We ran hybrid DFT (HSE06) on S on the O site (SO) in palmierite-type Ba3(PO4)2 (multiplicity 6, Wyckoff letter c, fractional position 0, 0, 0.33) and found that its transition level (2+/0) above Ev is 1.49 eV, its transition level (2+/0) below Ec is 5.51 eV, its transition level (0/2-) above Ev is 6.12 eV and its transition level (0/2-) below Ec is 0.88 eV.
When the (111) surface of Li2AgSn (F-43m) (ending in half a plane of Li over Li and Sn and, on the other side, ending in half a plane of Li over Ag) is calculated with DFT (r2SCAN), the surface energy γ̄ (mean of top and bottom surfaces) is 0.75 J/m² and the isotropic part of the mean tensile surface stress is -0.1 N/m.
When the (100) surface of FeCo3Ga2 (#123) (outermost layer half a plane of FeGa2, subsurface 3 Co) is calculated with DFT (r2SCAN), the average surface stress (fxx + fyy)/2 (positive in tension) is 2.2 N/m.
When the Ga–vacancy complex (GaAl–VN) in AlN is calculated with hybrid DFT (HSE06), the acceptor level (0/-) above Ev is 4.50 eV, the acceptor level (0/-) below Ec is 1.10 eV, the double acceptor level (-/2-) above Ev is 5.21 eV and the double acceptor level (-/2-) below Ec is 0.39 eV.
When the Hf–vacancy complex (HfZr–VZr) in m-ZrO2 is calculated with DFT (r2SCAN) (remark: the host may rearrange around Hf_Zr–v_Zr(-1); Hf_Zr–v_Zr can rearrange into a lower defect; the host may rearrange around v_Zr(-1); v_Zr can rearrange into a lower defect), the binding energy of the complex (energy released on pairing) for Hf_Zr^× + V_Zr′ -> (Hf_Zr–V_Zr)′ is 0.03 eV.
We ran r²SCAN with HSE06 band edges on a H interstitial (H_i) in Ge(SeO3)2 (#205) and found that its donor level (+/0) above Ev is 3.37 eV, its donor level (+/0) below Ec is 1.72 eV, its acceptor level (0/-) above Ev is 3.96 eV and its acceptor level (0/-) below Ec is 1.13 eV.
When Pb on the Bi site (PbBi) in BiSc(BO3)2 (#148) is calculated with r²SCAN with HSE06 band edges, the donor level (+/0) above Ev is 1.22 eV, the donor level (+/0) below Ec is 3.91 eV, the acceptor level (0/-) above Ev is 1.38 eV and the acceptor level (0/-) below Ec is 3.75 eV.
We ran r²SCAN+rVV10 with HSE06 band edges on interstitial Li in 2H-WSe2 (P63/mmc) (in the growth that favours it most) and found that its midgap formation energy is 1.06 eV.
When Cs on Ac's site in Cs2Ac2ZrSe6 (C2/m) (in the growth that favours it most) is calculated with r²SCAN+rVV10 with HSE06 band edges (remark: further charges may be stable), the formation energy E_f of the defect with charge +2 for a Fermi level at the top of the valence band is 1.04 eV, the formation energy E_f of the defect with charge +1 for a Fermi level at the top of the valence band is 1.58 eV, the formation energy E_f of the defect with charge 0 for a Fermi level at the top of the valence band is 1.99 eV, the formation energy E_f of the defect with charge -1 for a Fermi level at the top of the valence band is 3.10 eV and the formation energy E_f of the defect with charge -2 for a Fermi level at the top of the valence band is 4.05 eV.
We ran r²SCAN+rVV10 on a random substitutional alloy of Ge0.75Rh0.25Se (#62) (remark: The cell didn't keep the structure that is given, since its atoms moved up to 2.2 Å from their sites, so its values are those of a distorted form) and found that its heat of mixing is 28.9 meV atom⁻¹, its symmetric Margules parameter W is 0.309 eV per shared site, its net spin magnetic moment per atom is 0.00 μB per atom, its density is 6.21 g/cc and its V/V_Vegard − 1 is -3.7 %.
We ran hybrid DFT (HSE06) on the (110) surface of Ag2CdSiTeS3 (#8) (outermost layer half a plane of Cd, subsurface Te, from the bulk band edges) and found that its electron affinity is 3.77 eV.
We ran r²SCAN with HSE06 band edges on Si on Sb's site in BaSb2O6 (P-31m) (in the growth that favours it most) (remark: further charges may be stable) and found that its formation energy E_f of the defect with charge 0 for a Fermi level at the top of the valence band is 2.45 eV and its formation energy E_f of the defect with charge -1 for a Fermi level at the top of the valence band is 4.72 eV.